Within r2SCAN+SOC, W4Si3Ge5 in Imm2, No. 44 (P = 5 GPa) is found to have a volume of 14.1 Å3/atom.
Within SevenNet-0 (machine-learned potential), LiAg3Ge2O6 in P21, No. 4 is found to have a B0 of 66 GPa.
Sr2FeH6 in Fm-3m, No. 225 was studied in DFT-PBEsol, where its theoretical Eg equals 1.15 eV.
Rb2Ag2SeTe in P-6m2, No. 187 was studied in SCAN+rVV10 (remark: doubtful: the gap is so narrow that the bands may be crossed or inverted), where its theoretical Eg equals 0.07 eV.
Within DFT-r2SCAN, Fr5CuO2Po in P4/mmm is found to have a lattice constant a of 6.146 Å, a lattice parameter c of 9.737 Å, a density ρ of 6.410 g/cc, a mean nearest-neighbour distance of 2.770 Å, a shortest O–X distance (X in the first shell) of 1.791 Å and a maximum distance from O to its first-shell neighbors of 1.791 Å.
Within DFT-PBEsol, MgTiAuPt in F-43m is found to have a ν_VRH of 0.371, a polycrystalline longitudinal sound velocity of 4.168 km s⁻¹, a polycrystalline transverse sound velocity of 1.886 km s⁻¹ and a Debye temperature (elastic) of 250.8 K.
Within PBEsol+D3(BJ), Hg2STe in P-4m2, No. 115 is found to have a theoretical Eg of 0.00 eV.
TiPt2 in I4/mmm was studied in RPA@r2SCAN, where its formation enthalpy equals -0.85 eV per atom.
MgSnO2 in I4mm was studied in rVV10, where its softest optical mode frequency at q = 0 (negative if unstable) equals 200.0 1/cm.
Within PET-OMat-S (machine-learned potential), NaCl-type MgTe (+1.5% biaxial strain parallel to (001)) is found to have a strain-induced change in total energy of 3.560 meV/atom and an average in-plane normal stress (+ tensile, − compressive) of 1.368 GPa.
LaY5Cl6 in Cm, No. 8 was studied in r2SCAN+D3(BJ), where its near-Fermi-level density of states (DOS, window half-width ≈ 0.4 eV) equals 0.917 states/eV per atom, its Voigt–Reuss–Hill shear modulus equals 10.95 GPa, its modulus of elasticity (Hill average) equals 28.54 GPa, its largest normal-mode wavenumber at the simulation cell's Brillouin-zone center equals 270.6 1/cm and its ν_VRH equals 0.304.
CsPdBr3 in C2/m, No. 12 (+3% biaxial strain parallel to (100)) was studied in PET-OMat-S (machine-learned potential), where its volume equals 41.6 Å3/atom.
Within DFT-PBEsol, Tl2SeSO5 in P1 is found to have a theoretical direct gap Eg,dir of 3.039 eV.
Na3PSe3S in R3m, No. 160 was studied in mBEEF, where its volume equals 24.0 Å3/atom.
Within rev-vdW-DF2, ZrTi3 in Cmcm (remark: doubtful: it includes the strain energy of another functional's geometry) is found to have a formation enthalpy of 0.05 eV per atom.
Mg2SbN in R-3m, No. 166 was studied in DFT-HSE06, where its volume equals 16.6 Å3/atom.
Within SCAN+rVV10, CdGe2I6 in C2/m, No. 12 is found to have a formation enthalpy of -0.67 eV per atom.
Within r2SCAN+D3(BJ), Mg2Ge2PSb3 in C2 is found to have a hole effective mass (harmonic mean over directions) of 0.176 m₀ and a largest normal-mode wavenumber at the simulation cell's Brillouin-zone center of 358.7 1/cm.
Within DFT-r2SCAN, ZnSnBr6 in R-3, No. 148 is found to have a softest optical mode frequency at q = 0 (negative if unstable) of 35.28 1/cm.
LiSrAs in P4/nmm, No. 129 was studied in DFT-PBEsol, where its B0 equals 43 GPa.
Ba4Ge3O10 in I4/mmm, No. 139 was studied in DFT-r2SCAN, where its density ρ equals 6.877 g/cc, its mean nearest-neighbour distance equals 2.125 Å, its lattice constant a equals 3.946 Å, its lattice parameter c equals 28.75 Å and its ⟨dNN⟩ (Ge site, 6-fold coordination) equals 1.957 Å.
Within DFT-r2SCAN, Mg2CdZnO4 in R-3m, No. 166 is found to have a theoretical Eg of 2.40 eV.
Within DFT-HSE06, Cd3Sb2S4Te2 in R-3m, No. 166 (at the lattice parameters of Ca3Sb2S4Te2) is found to have a theoretical Eg of 1.05 eV.
Within DFT-PBEsol, PdInSn in P42/mmc, No. 131 is found to have a B0 of 90 GPa.